formula & space group & theory & remark & mixing energy relative to Sn and Ge in the Ia3̄ structure [meV/atom] \\
\hline
SnGe3 & Cc & rSCAN & doubtful: it includes the strain energy of another functional's geometry & 17.39 \\